Simulation summary

| formula | symmetry | method | result |
|---|---|---|---|
| Ba6N2Te3 | R-3c | r²SCAN+rVV10 | rms displacement along one axis at 298 K (Ba) 0.119 Å; rms displacement along one axis at 298 K (N) 0.115 Å; rms displacement along one axis at 298 K (Te) 0.116 Å |
| InGaO3 | R-3 | DFT (r2SCAN) | rms displacement along one axis at 298 K (In) 0.064 Å; rms displacement along one axis at 298 K (Ga) 0.063 Å; rms displacement along one axis at 298 K (O) 0.071 Å |